Nb(110) + 13.0 H/nm² (adsorbed on the bare surface), reaction 1/2 H2(g) → H(surface), lateral cell area of 0.92 nm² by RPBE//r2SCAN+rVV10 (remark: r2SCAN+rVV10 missed its lab check) => mean energy change of the reaction on going from zero to this coverage -0.80 eV, incremental reaction energy, averaged from 9.8 per nm² up to this coverage -0.74 eV
entrance-channel complex of the gas-phase MoCl₃F + HF → MoCl₂F₂ + HCl protolysis, 2S+1 = 3 by ωB97X-D3(BJ) => hydrogen–chlorine distance for the bond that the reaction forms 2.44 Å, MBO of the H–Cl bond that forms in the reaction 0.04
single Ti adatom on monolayer WS₂ under 3% of biaxial tension by HSE06+D3(BJ)//r2SCAN+rVV10 (remark: the same calculation in r2SCAN+rVV10 missed its lab check on metal adatoms) => energy of adsorption from the free atom (negative for stable adsorption) -2.068 eV
clean monoclinic HfO₂(001), ordered monolayer of the thiol C6H5F9S (R-SH → RS* + H*, R = 1H,1H,2H,2H-perfluorohexyl, H* on a surface anion), grafting density 2.53 molecules/nm², 2 per simulation cell by BEEF-vdW on rev-vdW-DF2 geometries (remark: this kind of calculation missed its lab check; such changes were mostly too negative; the surface may rebuild to a lower form) => WF shift vs. uncoated substrate (flat-band vacuum-level step) -0.05 eV